Within HSE06, Be replacing Ag in α′-Ag3In (Pm-3m, cubic) (substitution level 1/24) is found to have a density of states within about 0.4 eV of the Fermi level of 0.258 states/eV per atom. Within HSEsol, an Ir substitutional on Si (IrSi) in orthorhombic SiS2 (1 in 16) is found to have a computed gap between filled and empty levels of 1.401 eV, a net spin moment of the cell of 1 μB and a largest spin moment on one atom of 0.494 μB. Neutral interstitial Ge (Ge_i) in Pd6BaGe4 (P-6m2, hexagonal) (33-atom cell) was studied in r2SCAN, where its largest shift of a host atom equals 1.176 Å. Within PBEsol, the (100) facet of InCuAg2S4 (I-4, tetragonal) (11.2 Å film) is found to have a work function of 5.37 eV. Cs substituting for Ba in cubic BaFeO3 (Pm-3m) (1 in 8) was studied in PBEsol (remark: doubtful), where its density of states within about 0.4 eV of the Fermi level equals 0.278 states/eV per atom and its spin polarisation near the Fermi level equals -10.14 %. Se substituting for Te (3-fold site) in Rh5Te8 (P-3m1) (1 in 16) was studied in r2SCAN, where its density of states within about 0.4 eV of the Fermi level equals 0.527 states/eV per atom. Within r2SCAN, a neutral P monovacancy (VP) (next to 3 Al and 1 Ga) in AlGaP2 (P3m1, trigonal) (36-atom cell) is found to have a mean outward shift of the defect site's first shell of neighbours of -0.155 Å and a largest shift of a host atom of 0.165 Å. Within PBEsol, a neutral Se monovacancy (VSe) (site 3 of 3) in PtLa6Se5 (C2/m, monoclinic) (36-atom cell) is found to have a density of states within about 0.4 eV of the Fermi level of 0.677 states/eV per atom. Within r2SCAN, a neutral Mn vacancy in MnRh3Zn4 (P4/mmm) (32-atom cell) is found to have a density of states within about 0.4 eV of the Fermi level of 0.474 states/eV per atom, a spin polarisation near the Fermi level of -4.37 %, a net spin moment of the cell of 11.32 μB and a largest spin moment on one atom of 3.928 μB. A Bi substitutional on Sb (BiSb) in HgSb2 (P-3m1, trigonal) (8.33% Bi) was studied in r2SCAN, where its density of states within about 0.4 eV of the Fermi level equals 0.309 states/eV per atom. Within r2SCAN, a Be substitutional on Li (BeLi) in AlPdZrLi (F-43m, cubic) (1 in 8) is found to have a substitution energy of 0.74 eV. Zn2RuZr3 (P-3m1, trigonal) was studied in PBEsol, where its formation energy equals -0.36 eV/atom. Within PBEsol, the (110) surface of Sc2ZrPd (P4/mmm) (4.6 Å film) is found to have a surface energy of 1.32 J/m2. The (0001) facet of Rh3Ti (P6_3/mmc, hexagonal) (10.8 Å film) was studied in r2SCAN, where its density of states within about 0.2 eV of the Fermi level equals 0.882 states/eV per atom. The (001) facet of TaZr2Ge6 (C222, orthorhombic) (6.9 Å film) was studied in HISS (remark: doubtful: it includes the strain energy of another functional's geometry), where its surface energy equals 1.78 J/m2. A neutral Fe vacancy in FePt3 (P63/mmc) (24-atom cell, Pt-rich) was studied in r2SCAN+rVV10 (remark: doubtful: it includes the strain energy of another functional's geometry), where its formation energy equals 1.14 eV. A neutral U monovacancy (VU) in UK2O4 (I4/mmm, tetragonal) (35-atom cell, from the pure elements) was studied in SevenNet-0 (machine-learned potential), where its formation energy equals 19.65 eV. The (100) surface of CePd2Si2 (I4/mmm) (4.1 Å film) was studied in HSE06, where its net magnetic moment equals 0.23 μB/atom. Within MACE-MPA-0 (machine-learned potential), a neutral Sb-on-As antisite (SbAs) in Sb3AsTe3 (C2/m, monoclinic) (42-atom cell, from the pure elements) (remark: doubtful: it includes the strain energy of another functional's geometry) is found to have a formation energy of -0.07 eV. Neutral interstitial Te (Te_i) in Sc3Sb2Te (P6_3/mmc, hexagonal) (48-atom cell, from the pure elements) was studied in HSE06 (remark: doubtful: it includes the strain energy of another functional's geometry), where its formation energy equals 3.75 eV. Within HSE06, a Zr substitutional on Nb (ZrNb) in Nb2C (P-3m1, trigonal) (1 in 18) (remark: doubtful: it includes the strain energy of another functional's geometry) is found to have a substitution energy of 0.11 eV. A Ge substitutional on In (GeIn) (next to 2 As and 2 P) in Ga3In3PAs5 (Pm, monoclinic) (1 in 6) was studied in r2SCAN (remark: doubtful), where its substitution energy equals 1.50 eV. Cu2Zr2SiGeAs2 (P-4m2, tetragonal) was studied in SOGGA, where its computed band gap equals 0.00 eV. SrMnSb2 (P4/nmm) was studied in PBEsol (remark: not the ground state), where its computed band gap equals 0.00 eV.